Ir(111), with a quarter layer of O in fcc hollows (2×2), S atom (bonded to 4 F, and to Ir of the surface) of intact adsorbed SF4, coverage 0.98 per nm²
functional: RPBE ΔSCF on r2SCAN+rVV10 geometries
remark: its lab check passed, but had no case like this; at best metastable, as a reacted form is lower
core-level S 2p3/2 binding energy (from the Fermi level, calibrated to one measured line): 168.13 eV

pristine (10-10)-oriented slab of wurtzite-phase ZnO, surface Zn atom (bonded to 3 O, and to O of the adsorbate; level with the adsorbate-free surface's top heavy atom; one of 2 alike) beside reacted hexafluoroacetylacetone (enol) (split into C5HF6O2 (on Zn) and H (on O)), coverage 0.75 per nm²
functional: r2SCAN+rVV10
remark: other products may be lower
shortest bond length Zn-O: 1.89 Å
longest bond length Zn-O: 1.99 Å
bond length Zn-O (to the adsorbate): 2.05 Å

near-interfacial Ge DB with three back bonds to Si in a stack of SiO2 on strain-relaxed (001) Si0.75Ge0.25, 0.5 Å into the Si0.75Ge0.25 from interface 2, total charge 0, reaction: Ge• + HCl → Ge-Cl + H
functional: r²SCAN
remark: one path at one site in one model; not checked against measurements
reaction energy from separated reactants to separated products: 1.30 eV

single Bi atom adsorbed on Re(0001)
functional: transition-state theory on r2SCAN+rVV10
remark: this method missed its lab check on barriers; only a scale, as the barrier is under 3 kT
rate per path of hopping in the easiest direction (250 °C): 5.5e+10 s⁻¹
rate per path of hopping in the easiest direction (400 °C): 1e+11 s⁻¹